Simulation summary

rhombohedral NiPt (R-3m), nonmagnetic calculation by WC -> calculated band gap 0.00 eV; vs measured: Pt0.5Ni0.5 (alloy, disordered fcc, Fm-3m): band gap 0 eV (a metal, no gap)
Ga2SiGeO6 (P31m), at 6 GPa by DFT-r2SCAN -> hole mass (harmonic mean over directions) 0.977 m_e
tetragonal Al3MgBa (I-4m2) by MN12-L -> density of states within about 0.2 eV of the Fermi level 0.353 states/eV per atom
tetragonal GaNi3 (I4/mmm), [110] axis strained uniaxially by +0.75% by DFT-HSE06 -> volume 11.1 Å³/atom